DFT results

crystal & symmetry & system & theory & remark & result \\
\hline
beta-carborundum & - & magnesium substituting for silicon, 3C polytype, charge +1, spin 3/2, about Td symmetry, nucleus: Si with 4 C at 1.88 Å, 4.61 Å from the atom with the most spin, mean of 12 alike & r2SCAN on HSE06 geometries & - & atomic spin population (Voronoi partitioning) 0.005 electrons \\
ZB gallium(III) arsenide & - & pair made of gallium on the arsenic site and nitrogen substituting for arsenic, charge -1, spin 1/2, about C1 symmetry, nucleus: Ga with 1 N at 2.07 Å, 1 Ga at 2.43 Å and 2 As at 2.56 to 2.59 Å, 2.43 Å from the atom with the most spin & DD-PBE0 on HSE06 geometries & - & atomic spin population (Voronoi partitioning) 0.031 electrons \\
C-type yttrium(III) oxide & - & iron substituting for yttrium, charge 0, spin 5/2, on the Y site with 6 O at a mean 2.28 Å, about S6 symmetry, nucleus: Y with 6 O at 2.24 to 2.34 Å, 3.97 Å from the atom with the most spin, mean of 6 alike & DD-PBE0 on HSE06 geometries & - & atomic spin population (Voronoi partitioning) 0.003 electrons \\
ordered Hf$_{0.5}$Zr$_{0.5}$O$_{2}$ & Pc & pair made of fluorine substituting for oxygen and lanthanum substituting for hafnium, polar orthorhombic phase, Hf and Zr in alternate (001) planes, charge -1, spin 1/2, on the O site with 1 Hf and 2 Zr at a mean 2.11 Å, about C1 symmetry, nucleus: Hf with 7 O at 2.05 to 2.25 Å, 3.21 Å from the atom with the most spin & DD-PBE0 on HSE06 geometries & - & atomic spin population (Voronoi partitioning) 0.102 electrons \\
zinc-blende indium(III) phosphide & F-43m & pair made of sulfur substituting for phosphorus and an indium vacancy, charge 0, spin 1, about Cs symmetry, nucleus: P with 3 In at 2.55 to 2.56 Å, with the most spin, mean of 2 alike & r2SCAN on HSE06 geometries & the ground state is unsure & atomic spin population (Voronoi partitioning) 0.727 electrons \\
zircon-type ZrSiO$_{4}$ & - & pair made of lanthanum substituting for zirconium and lanthanum substituting for zirconium, charge -1, spin 1/2, about Cs symmetry, nucleus: La with 8 O at 2.29 to 2.53 Å, part of the defect, 2.41 Å from the atom with the most spin & hybrid DFT (HSE06) & - & atomic spin population (Voronoi partitioning) 0.012 electrons; s contribution to the site's PAW-sphere spin magnetisation 0.002 electrons; p-projected spin magnetization within the atom's PAW sphere 0.020 electrons; d contribution to the site's PAW-sphere spin magnetisation -0.009 electrons; f-orbital spin population in the atom's PAW sphere 0.001 electrons \\
diamond cubic elemental silicon & Fd-3m & pair made of substitutional arsenic and substitutional sulfur, charge 0, spin 1/2, about Cs symmetry, nucleus: Si with 1 S at 2.28 Å and 3 Si at 2.33 to 2.36 Å, 3.95 Å from the atom with the most spin & hybrid DFT (HSE06) & the cell is far too small for this state & atomic spin population (Voronoi partitioning) 0.078 electrons; s contribution to the site's PAW-sphere spin magnetisation 0.003 electrons; p-projected spin magnetization within the atom's PAW sphere 0.024 electrons; d contribution to the site's PAW-sphere spin magnetisation 0.001 electrons \\
2H-aluminium nitride & - & osmium substituting for aluminum, charge +2, spin 1/2, about Cs symmetry, nucleus: Os with 4 N at 1.87 to 2.01 Å, part of the defect and with the most spin & PBEsol on HSE06 geometries & - & atomic spin population (Voronoi partitioning) 0.579 electrons \\
3C-gallium(III) phosphide & - & pair made of a phosphorus vacancy and the hydrogen interstitial, charge -1, spin 1/2, about Cs symmetry, nucleus: Ga with 4 P at 2.36 to 2.37 Å, 3.96 Å from the atom with the most spin, mean of 2 alike & DD-PBE0 on HSE06 geometries & - & atomic spin population (Voronoi partitioning) 0.020 electrons \\
zircon-type hafnium orthosilicate & - & pair made of phosphorus substituting for silicon and yttrium substituting for hafnium, charge -1, spin 1/2, about C1 symmetry, nucleus: Hf with 8 O at 2.08 to 2.28 Å, 3.45 Å from the atom with the most spin & DD-PBE0 on HSE06 geometries & this charge is never the stable one & atomic spin population (Voronoi partitioning) 0.005 electrons \\
monoclinic hafnium dioxide & P2$_{1}$/c & pair made of sulfur substituting for oxygen and tin substituting for hafnium, charge +1, spin 1/2, on the O site with 3 Hf at a mean 2.08 Å, about C1 symmetry, nucleus: Hf with 6 O at 2.03 to 2.23 Å and 1 S at 2.82 Å, 2.82 Å from the atom with the most spin & DD-PBE0 on HSE06 geometries & this charge is never the stable one & atomic spin population (Voronoi partitioning) 0.033 electrons \\
rutile stannic oxide & P4$_{2}$/mnm & palladium substituting for tin, charge -1, spin 1/2, about C2h symmetry, nucleus: Sn with 6 O at 1.99 to 2.08 Å, 3.72 Å from the atom with the most spin, mean of 2 alike & DD-PBE0 on HSE06 geometries & - & atomic spin population (Voronoi partitioning) 0.003 electrons \\
hexagonal La2O3 & P-3m1 & Cr on La's site, charge 0, spin 3/2, about Cs symmetry, nucleus: La with 7 O at 2.36 to 2.80 Å, 3.97 Å from the atom with the most spin, mean of 2 alike & hybrid DFT (HSE06) & - & atomic spin population (Voronoi partitioning) 0.005 electrons; d contribution to the site's PAW-sphere spin magnetisation 0.003 electrons; f-orbital spin population in the atom's PAW sphere 0.001 electrons \\
monoclinic ZrO2 & P21/c & C on O's site next to C on O's site, charge -1, spin 1/2, on the O site with 4 Zr at a mean 2.21 Å and the O site with 3 Zr at a mean 2.09 Å, about C1 symmetry, nucleus: Zr with 6 O at 2.11 to 2.21 Å and 1 C at 2.41 Å, 2.95 Å from the atom with the most spin & r2SCAN on HSE06 geometries & this charge is never the stable one & atomic spin population (Voronoi partitioning) 0.069 electrons \\
alpha-Al2O3 & R-3c & interstitial Ta, charge +1, spin 1, about S6 symmetry, nucleus: Al with 6 O at 1.83 to 1.98 Å, 3.69 Å from the atom with the most spin, mean of 6 alike & hybrid DFT (HSE06) & - & atomic spin population (Voronoi partitioning) 0.003 electrons; s contribution to the site's PAW-sphere spin magnetisation 0.001 electrons; p-projected spin magnetization within the atom's PAW sphere 0.001 electrons \\
germanium-I & - & pair made of substitutional bismuth and substitutional phosphorus, at the measured lattice, charge +1, spin 1/2, about Cs symmetry, nucleus: Ge with 4 Ge at 2.44 to 2.45 Å, 10.46 Å from the atom with the most spin, mean of 2 alike & hybrid DFT (HSE06) & this charge is never the stable one & atomic spin population (Voronoi partitioning) 0.011 electrons; s contribution to the site's PAW-sphere spin magnetisation 0.003 electrons; p-projected spin magnetization within the atom's PAW sphere 0.003 electrons \\
alpha-quartz GeO2 & P3121 & Y on Ge's site, charge 0, spin 1/2, about C1 symmetry, nucleus: Ge with 4 O at 1.74 Å, 3.69 Å from the atom with the most spin & DD-PBE0 on HSE06 geometries & a lower, rearranged state exists & atomic spin population (Voronoi partitioning) 0.000 electrons \\
zinc-blende Si$_{0.5}$Ge$_{0.5}$ & - & zinc interstitial, an ordered alloy, charge +1, spin 1/2, about Td symmetry, nucleus: Si with 4 Ge at 2.40 Å, 4.63 Å from the atom with the most spin, mean of 12 alike & hybrid DFT (HSE06) & - & atomic spin population (Voronoi partitioning) 0.012 electrons; s contribution to the site's PAW-sphere spin magnetisation 0.001 electrons; p-projected spin magnetization within the atom's PAW sphere 0.003 electrons \\
β-trisilicon tetranitride & P6$_{3}$/m & pair made of boron substituting for silicon and magnesium substituting for silicon, charge -2, spin 1/2, about Cs symmetry, nucleus: Si with 4 N at 1.72 to 1.74 Å, 1.74 Å from the atom with the most spin & r2SCAN on HSE06 geometries & - & atomic spin population (Voronoi partitioning) 0.010 electrons \\
cubic boron nitride & - & iron substituting for boron, charge -1, spin 2, about D2d symmetry, nucleus: Fe with 4 N at 1.84 Å, part of the defect and with the most spin & PBEsol on HSE06 geometries & not a gapped ground state in this method & atomic spin population (Voronoi partitioning) 3.021 electrons \\